First-principles data

Task: estimate the OFR2 result for AlAgY (P-62m, hexagonal) (at the lattice parameters of YCuAl).
Answer: density of states within about 0.2 eV of the Fermi energy 0.435 states/eV per atom

Q: What does r2SCAN+SOC give for ordered W0.5Mo0.5C (Pmm2, orthorhombic)?
A: The density of states within about 0.2 eV of the Fermi energy is 0.172 states/eV per atom and the Fermi velocity averaged over the Fermi surface is 4.860 10⁵ m/s.

Q: What does SOGGA give for CrTi2 (Cmcm, orthorhombic)?
A: The density of states within about 0.2 eV of the Fermi energy is 1.462 states/eV per atom.

Q: What does HSE06 give for TiZrMo4 (F-43m)?
A: The density of states within about 0.2 eV of the Fermi energy is 0.394 states/eV per atom.

Q: What does WC give for InNi2Si2 (I4/mmm)?
A: The density of states within about 0.2 eV of the Fermi energy is 0.477 states/eV per atom.

Q: What does r2SCAN+SOC give for Ti3Cu (Pm-3n) (on the lattice of Ti3Pd) (remark: doubtful: the average over energy may be far from the value at the Fermi level itself, and can even change the other way)?
A: The density of states within about 0.2 eV of the Fermi energy is 1.172 states/eV per atom.

Task: estimate the r2SCAN result for GaTi5 (Cmmm, orthorhombic).
Answer: density of states within about 0.2 eV of the Fermi energy 1.190 states/eV per atom

Task: estimate the HSE06 result for TiIrRhPt (Pmmm) (-3% uniaxial strain along [100]).
Answer: density of states within about 0.2 eV of the Fermi energy 0.301 states/eV per atom, Fermi velocity averaged over the Fermi surface 7.237 10⁵ m/s, ΔE vs. the undeformed cell 14.97 meV atom⁻¹ and longitudinal stress in uniaxial tension (+) or compression (−) -10.89 GPa

Q: What does PBEsol give for Ta2SiP (P4mm, tetragonal) (at the lattice parameters of W2SiP)?
A: The density of states within about 0.2 eV of the Fermi energy is 0.424 states/eV per atom, the Fermi velocity averaged over the Fermi surface is 4.723 10⁵ m/s, the directionally averaged bare plasma frequency is 4.767 eV, the basal-plane Drude plasma energy ħω_p is 5.371 eV, the Drude ħω_p (c-axis component) is 3.236 eV and the ⟨ρλ⟩ (orientational average) is 11.80 10⁻¹⁶ Ω m².

Q: What does r2SCAN give for Cu4PtIr3 (P4/mmm, tetragonal) (at the lattice parameters of Ir3PtAl4)?
A: The density of states within about 0.2 eV of the Fermi energy is 1.599 states/eV per atom.

Q: What does r2SCAN give for IrIn2 (C2/m) (+3% biaxial strain in the (001) plane)?
A: The density of states within about 0.2 eV of the Fermi energy is 0.458 states/eV per atom and the average of the two in-plane principal stresses (tension taken as positive) is 2.547 GPa.

Task: estimate the v2-sregTM result for Ga3PdIr2 (P4/mmm, tetragonal) (sheared by +4.5% between the [100] and [001] axes).
Answer: density of states within about 0.2 eV of the Fermi energy 0.233 states/eV per atom

Q: What does r2SCAN+SOC give for ZnYSn2 (P4/mmm) (on the lattice of MgYSn2)?
A: The density of states within about 0.2 eV of the Fermi energy is 0.418 states/eV per atom and the Fermi velocity averaged over the Fermi surface is 7.673 10⁵ m/s.

Q: What does r2SCAN-L give for Hf4CN3 (P-3m1) (on the lattice of Nb4CN3)?
A: The density of states within about 0.2 eV of the Fermi energy is 0.265 states/eV per atom.

Q: What does HSE06 give for ordered ZrW0.5Mo1.5 (R-3m, rhombohedral)?
A: The density of states within about 0.2 eV of the Fermi energy is 0.375 states/eV per atom, the polycrystalline shear modulus in the Voigt-Reuss-Hill approximation is 74.36 GPa, the Hill-averaged Young's modulus is 199.8 GPa, the elastic constant C11 is 312.5 GPa, the elastic constant C12 is 162.0 GPa and the elastic constant C13 is 159.3 GPa.

Task: estimate the HSE06 result for Pd3Rh (I4/mmm, tetragonal).
Answer: density of states within about 0.2 eV of the Fermi energy 0.533 states/eV per atom, spin polarisation in the vicinity of the Fermi level -70.36 % and largest atomic spin magnetic moment 1.580 Bohr magnetons

Task: estimate the r2SCAN+rVV10 result for InAuLi2 (F-43m, cubic).
Answer: density of states within about 0.2 eV of the Fermi energy 0.289 states/eV per atom and Fermi velocity averaged over the Fermi surface 11.15 10⁵ m/s

Task: estimate the MGGAC result for TiNbVBi (I4/mmm) (-0.5% biaxial strain in the (100) plane).
Answer: density of states within about 0.2 eV of the Fermi energy 0.705 states/eV per atom

Task: estimate the r2SCAN result for InNi2PdCo (P3m1, trigonal).
Answer: density of states within about 0.2 eV of the Fermi energy 0.718 states/eV per atom, spin polarisation in the vicinity of the Fermi level -55.28 % and largest atomic spin magnetic moment 2.113 Bohr magnetons

Q: What does HSE06 give for CuPt2 (C2/c, monoclinic) (at the lattice parameters of Al2Cu)?
A: The density of states within about 0.2 eV of the Fermi energy is 0.771 states/eV per atom.

Task: estimate the PBEsol+D3(BJ) result for SiS (Cmc21) (+2% biaxial strain in the (010) plane) (remark: doubtful: the cell's symmetry or starting geometry may have kept it from a lower structure).
Answer: density of states within about 0.2 eV of the Fermi energy 0.054 states/eV per atom, ΔE vs. the undeformed cell 7.553 meV atom⁻¹ and average of the two in-plane principal stresses (tension taken as positive) 2.119 GPa

Task: estimate the r2SCAN result for Ni2BaP2 (I4/mmm, tetragonal).
Answer: density of states within about 0.2 eV of the Fermi energy 0.678 states/eV per atom

Task: estimate the PBEsol result for InAgSe (Cmcm, orthorhombic) (at the lattice parameters of KInSe).
Answer: density of states within about 0.2 eV of the Fermi energy 0.181 states/eV per atom

Q: What does r2SCAN-L give for Ti3HfC2N2 (Cmmm) (on the lattice of Ti3NbC2N2)?
A: The density of states within about 0.2 eV of the Fermi energy is 0.321 states/eV per atom.